Simulation summary

At the rev-vdW-DF2 level, the reaction Ir(Cp)* + H* → Ir* + CpH* on Ir(111) (remark: the saddle is only one stage's, and another may be higher; DFT didn't follow the whole path) shows a breaking Ir-C bond distance at the TS of 3.33 Å, a C–H distance in the transition state, forming bond of 1.13 Å, an imaginary frequency of the transition state (magnitude, rigid slab) of 50 cm^-1, a net charge on the adsorbate at the saddle point (Bader partitioning) of -0.07 e and a ΔZPE‡ (forward) of 0.05 eV.

At the ωB97X-D3(BJ) (ωB97X-V for some structures) level, the reactant-complex minimum along the gas-phase reaction coordinate for Ru(C6H6) + C6H5OH → RuH(OC6H5)(C6H6) (triplet; second reactant: a molecular model of a phenolic hydroxyl; surface modeled: an oxidised carbon mask, or a resist) shows a relative entropy at 298 K and 1 bar (vs. separated reactants) of -150.6 J/(mol K).

At the a mean-field microkinetic model on optB88-vdW//rev-vdW-DF2 (worse than guessing on published processes) level, thermal ALD of Ru on Ru(0001) from Ru(Me-amd)2(CO)2, then NH3, then H2 (doses: 10 Pa for 2 s then 100 Pa for 10 s then 100 Pa for 10 s, with 5 s purges, Me-amd: N,N'-dimethylacetamidinate) (remark: this model missed its lab check; the model has no sink for the precursor's carbon, so any that stays limits growth; no sign that the precursor is stable) shows a highest temperature of the ALD window, scanned from 50 to 400 °C of 400 °C.

According to LAK on r²SCAN geometries, an In atom (bonded to 4 O at 2.03 to 2.10 Å) in amorphous 10:1:1 indium-gallium-zinc oxide (pristine structure from quench run 3) (remark: such values missed their lab check, which had only other elements; a learned potential made the glass) has a ¹¹⁵In NMR quadrupolar coupling parameter C_Q of -110 MHz.

At the DFT-r2SCAN level, Ta2V3Si (P6_3/mmc) shows a unit-cell edge length a of 4.917 Å and a unit-cell parameter c of 8.346 Å.

According to a collision-limit estimate on ωB97M-V//PBE0-D3(BJ), the gas-phase reaction GaEt3(NMe3) → GaEt3 + NMe3 (remark: not checked against measurements) has a log10 k∞ (s⁻¹), upper bound, 200 °C of 9.4, a log10 k∞ (s⁻¹), upper bound, 300 °C of 10.9 and a log10 k∞ (s⁻¹), upper bound, 400 °C of 12.0.

According to PBE0-D3(BJ)//ωB97X-D3(BJ), dissociative ionization of gaseous FeH by electron impact to give Fe + H⁺ + 2 e⁻ (remark: not checked against measurements) has a thermodynamic threshold energy at 0 K of 15.65 eV.

According to r²SCAN+rVV10, the reaction Si-H* + RuCp2 → Si-Ru(C5H5)* + CpH (ligand exchange on a hydrogen-ended surface) on Si(100)-2×1 with both atoms of every dimer capped by a single H (1.18 nm² slab cell) (remark: not checked against measurements) has an adsorption energy before reaction (negative if bound) of -0.56 eV and an E_rxn (separated products vs. separated reactants) of 1.32 eV.

At the rev-vdW-DF2 level, the reaction Ru(dmbd)(CO)2* → Ru(CO)2* + dmbd* on Ru/Si-terminated CsCl-type RuSi(110) (dmbd: 2,3-dimethylbutadiene) (remark: this method puts whole depositions too far uphill) shows a reaction energy with each species adsorbed separately of 0.08 eV.

At the r²SCAN+rVV10 level, Sr-Si co-doped wurtzite GaN with 8.33% Sr and 8.33% Si on the cation sites (fully relaxed Ga40Sr4Si4N48 supercell, one special quasi-random structure) shows a mean in-plane Born effective charge of Ga (plane normal to c) of 2.66 e, a mean Z*zz of Ga (z ∥ c) of 2.80 e, a mean in-plane Born effective charge of Sr (plane normal to c) of 2.30 e, a mean Z*zz of Sr (z ∥ c) of 2.40 e, a mean in-plane Born effective charge of Si (plane normal to c) of 3.19 e and a mean Z*zz of Si (z ∥ c) of 3.33 e.

According to B2GP-PLYP-D3(BJ)//ωB97X-D3(BJ), gaseous BMeF2 (name: difluoro(methyl)borane) has an IE_v of 13.15 eV.

At the r²SCAN+rVV10 level, a (001) superlattice of rutile TiO2 and ZrO2 (3 and 1 cation planes in turn, stress-free, space group Imma) (remark: not checked against measurements) shows an average Ti bond length of 1.946 Å, a minimum bond length around Ti of 1.833 Å, an effective coordination number (ECoN) of Ti of 5.6, a maximum displacement d_max of Ti from its ideal site of 0.22 Å, an average Zr bond length of 2.082 Å and a minimum bond length around Zr of 2.076 Å.

At the DFT-r2SCAN level, Sn substituting for Si at the (110) stacking fault in MoSi2 (I4/mmm) (fault vector 1/4[1-11]) (remark: not checked against measurements) shows a segregation energy at the site closest to the fault plane (negative = bound) of 0.158 eV and a segregation energy at the lowest-energy site near the fault (negative = bound) of -0.013 eV.

At the HSE06-D3(BJ)//r²SCAN+rVV10 level, the reaction O-H* + Hf(NO3)4 → O-Hf(NO3)3* + HNO3 on OH-terminated amorphous SiO2 (4.1 OH nm⁻²) (lateral cell area: 1.45 nm²) (remark: r2SCAN+rVV10 missed its lab check on barriers; one patch of a glass that a learned potential made; the slab has a lower form) shows an Ea from the adsorbed state of 1.09 eV and a TS energy relative to separated reactants of -0.35 eV.

At the transition-state theory on r²SCAN+rVV10 level, the reaction O-H* + Ru(EtCp)(NC4H4) → O-Ru(EtCp)* + pyrrole (Ru(EtCp)(NC4H4) = (ethylcyclopentadienyl)(pyrrolyl)ruthenium) on OH- and NH-terminated β-Si3N4(0001) (6.0 OH/nm², 6.0 NH/nm²) (1.50 nm² periodic slab, gas held at 10 Pa) (remark: this method missed its lab check on sticking probabilities; the slab has a lower form) shows a log₁₀ of the net reaction rate per surface site (s⁻¹) at 150 °C, side reactions ignored of -7.6, a log₁₀ of the net reaction rate per surface site (s⁻¹) at 250 °C, side reactions ignored of -5.4, a log₁₀ of the net reaction rate per surface site (s⁻¹) at 350 °C, side reactions ignored of -4.0 and a log₁₀ of the net reaction rate per surface site (s⁻¹) at 450 °C, side reactions ignored of -3.1.

At the RPBE//rev-vdW-DF2 level, the elementary step MoOCl4* → MoCl4* + O* on CH3-covered Mo(110) with 7.1 preadsorbed CH3 per nm² (simulation cell of 1.12 nm² in the surface plane) (remark: the barrier may be too high, as the path starts above the reactants' lowest state; the layer rearranges into a higher form than its reference, and a lower one may exist) shows a transition-state energy relative to the gas-phase reactant of 0.88 eV and a change in transition-state energy from the clean surface, with both energies relative to the gas of 4.64 eV.

At the DFT-PBEsol level, w-GaN:Sc with Sc at 33.3% of cation sites ((0001) film, -1% biaxial strain, one Ga32Sc16N48 SQS, single-domain) (remark: not checked against measurements) shows an elastic modulus C11 of 281 GPa, an elastic modulus C12 of 144 GPa, an elastic modulus C13 of 124 GPa, an elastic modulus C33 of 247 GPa and an elastic modulus C44 of 68 GPa.

According to DFT-HSE06, interstitial C in h-BN (P63/mmc) has a distance between C and its nearest neighbor N in the +2 charge state of 1.33 Å, a distance between C and its nearest neighbor N in the +1 charge state of 1.40 Å, a distance between C and its nearest neighbor N in the 0 charge state of 1.44 Å, a distance between C and its nearest neighbor B in the -1 charge state of 1.51 Å and a distance between C and its nearest neighbor B in the -2 charge state of 1.49 Å.

At the a collision-limit estimate on ωB97M-V//PBE0-D3(BJ) level, the gas-phase reaction GeMe3(OMe) → GeMe3 + OMe (remark: not checked against measurements) shows a log10 k∞ (s⁻¹), upper bound, 200 °C of -23.9, a log10 k∞ (s⁻¹), upper bound, 300 °C of -16.4 and a log10 k∞ (s⁻¹), upper bound, 400 °C of -11.2.

At the DFT-r2SCAN level, an O atom (bonded to 3 In and 1 Zn at 1.93 to 2.45 Å) in InGaZnO4 in a low-density amorphous state at 5.24 g/cm³ (pristine structure from quench run 1) (remark: such values missed their lab check; a learned potential made the glass) shows a ¹⁷O quadrupole coupling C_Q (eQV_zz/h) of 3.68 MHz and an asymmetry parameter η of the electric field gradient tensor of 0.44.

According to harmonic transition-state theory on RPBE//rev-vdW-DF2, the reaction CNC(CH2)NC* → CH2CNC* + CN* on Rh(111) has a log10 kf(200 °C) in s⁻¹ of -4.9, a log10 kf(300 °C) in s⁻¹ of -1.8, a log10 kf(400 °C) in s⁻¹ of 0.3 and a log10 of the backward rate constant in site⁻¹ s⁻¹ at 300 °C and unit coverages of 6.0.

At the CCSD(T)//PBE0-D3(BJ) level, the gas-phase reaction BiH2(OiPr) → BiH2(OH) + propene (remark: not checked against measurements) shows an enthalpy of activation, ΔH‡, at T = 298 K for one step of 246.7 kJ mol⁻¹.

According to r²SCAN+rVV10, hydroxylated monoclinic HfO2(-111) with terminal and bridging OH coverages of 2.3 and 2.3 per nm², in which 0.8 OH per nm² have been replaced by F (lateral cell area of 1.31 nm²) (remark: from a provisional projection) has a bond-averaged F-Hf ICOHP for added F atoms with Hf coordination number 1 of -6.42 eV and a mean F-Hf bond order (ICOBI) for added F bonded to 1 Hf of 0.75.

At the HSE06 on r²SCAN+rVV10 geometries level, polar o-Hf0.5Zr0.5O2 with 6.25% of the cations replaced by Ce (+2% biaxial strain relative to the polar phase's (111) plane, lowest-energy orientation for this phase, one Hf15Zr15Ce2O64 SQS cell) (remark: not checked against measurements) shows a ΔE vs. polar Pca21 film of 0.0 meV per formula unit.